DFT results

* W6Ag (space group C2/m): DFT (PBEsol) (remark: without LO-TO splitting) highest zone-center phonon 206 cm-1
* BeCu2SnS4 (beryllium copper tin sulfide) (space group C2): DFT (PBEsol) (remark: doubtful: it relaxed to a cell whose proportions differ from the given one's by over 8%) hole mass (harmonic mean over directions) 0.483 m_e, median energy of the optical transitions 3.888 eV
* Ti4MoN4 (titanium molybdenum nitride) (space group I4/m), (100) facet, film 13.2 angstroms in thickness: HSE06 hybrid DFT work function 2.8 eV
* Ti-Sn compound Ti5Sn3 (space group P63/mcm), Cd-on-Sn substitution (Cd_Sn), 1-in-12 replacement: r2SCAN meta-GGA lattice constant a 8.034 Å, lattice constant c 5.421 Å, mean distance from the doped site to its 11 nearest neighbours 2.913 Å, change in volume per atom -0.225 %
* W-Ru compound WRu3 (space group I4/mmm), (100) facet, film 9.5 angstroms in thickness: r2SCAN+SOC density of states within about 0.2 eV of the Fermi level 0.937 states/eV per atom
* Zr2NiAu3Al2 (space group P3m1), neutral Al-on-Ni antisite, 32-atom cell, from the pure elements: r2SCAN meta-GGA formation energy 0.8 eV
* Mg-Sc-Ir compound MgSc5Ir4 (space group P4/mmm), (101) facet, film 12.3 angstroms in thickness: DFT (PBEsol) work function 3.8 eV
* Co-Ru-Cu compound CoRuCu16 (space group C2/m): r2SCAN meta-GGA (remark: doubtful: it includes the strain energy of another functional's geometry) energy of mixing from CoCu8 and RuCu8 in the I4/mmm structure -6.306 meV/atom
* Ba-Zn-Cd compound Ba5Zn4Cd2 (space group Amm2): PET-OMat-S (machine-learned potential) volume 34 Å³/atom
* Ga2AlAs3 (gallium aluminum arsenide) (space group C2221), Zn-on-Ga substitution (Zn_Ga) (site 1 of 2), 1-in-8 replacement: PET-MAD-S 1.6 (machine-learned potential) substitution energy 0.5 eV
* Y-Ni-Zn compound YNi2Zn4 (space group I4/mmm): r2SCAN+rVV10 formation energy -0.3 eV/atom
* Pt-In compound PtIn2 (space group Fm-3m), Al-on-Pt substitution (Al_Pt), 1-in-8 replacement: HSE06 hybrid DFT density of states within about 0.4 eV of the Fermi level 0.329 states/eV per atom
* Co-Ni-Cu compound Co2NiCu (space group P3m1), (11-20) facet, film 6.2 angstroms in thickness: DFT (PBEsol) mean distance to the nearest neighbour 2.372 Å, distance between the film's outermost nuclei 4.900 Å, shortest distance between two atoms 2.340 Å
* Sn3Pt2S10 (space group C2/m), sheet, 1 layer: rVV10 hole mass (harmonic mean over directions) 0.608 m_e
* Fe2Ge (space group I4/mmm), (101) surface, 11.3 Å film: r2SCAN meta-GGA work function 3.8 eV
* Nb3VN4 (niobium vanadium nitride) (space group P3m1), (11-20) facet, film 7.8 angstroms in thickness: r2SCAN meta-GGA density of states within about 0.2 eV of the Fermi level 0.386 states/eV per atom